Computed values

Compound  Case  Theory  Remark  ΔE_rxn (species adsorbed separately) [eV]
reaction Ru(tmm)(CO)3* → Ru(CH2C(CH)CH2)(CO)3* + H* on Ru(10-11)  tmm: trimethylenemethane  optB88-vdW//rev-vdW-DF2  this method puts whole depositions too far uphill  -0.74